At the DFT-PBE level, CaSn (Cmcm) shows an energy of formation of -0.65 eV per atom. Measurements on it find a formation enthalpy of -38 kcal/mol (298 K).

According to DFT-PBE, NaMgLaMoO6 (F-43m, no. 216) has an energy of formation of -2.51 eV per atom.

At the revPBE+D3(BJ) level, ordered Ga0.75In0.25P (Cm, no. 8) (remark: doubtful: it includes the strain energy of another functional's geometry) shows an energy of formation of -0.30 eV per atom.

At the DFT-PBE level, aluminum tantalate (I-4m2, no. 119) (remark: doubtful: it includes the strain energy of another functional's geometry) shows an energy of formation of -2.83 eV per atom.